DFT-r2SCAN gives ZnFeHf4 in No. 124 a ΔE_f of -0.08 eV per atom.